| Formula | Space group | System | Functional | Electrical resistivity at 300 K [μΩ·cm] | observed |
|---|---|---|---|---|---|
| YNi4Al | Cmmm | - | GGA-PBEsol | 12.7 | - |
| HfVWSi6 | #42 | - | r²SCAN | 24.2 | - |
| CaPdP | #194 | - | r²SCAN | 30.5 | - |
| LaRu2SiP | #107 | - | r²SCAN | 26.3 | - |
| AgNi2Si | #140 | - | GGA-PBEsol | 16.0 | - |
| AgCu3Pt2 | #156 | - | GGA-PBEsol | 3.3 | - |
| CrB-type tantalum monoboride | - | - | GGA-PBEsol | 8.5 | resistivity 100 μΩ cm (orthorhombic, 298 K) |
| MoSi | #129 | - | r²SCAN | 16.3 | - |
| Ti2SiN | #194 | - | r²SCAN | 12.8 | - |
| Ti4GeSi | #97 | - | GGA-PBEsol | 27.6 | - |
| TaNbTiN3 | #38 | lattice parameters set to TaNbVN3 values | r²SCAN | 33.2 | - |
| YPt5As | P4/mmm | - | GGA-PBEsol | 20.1 | - |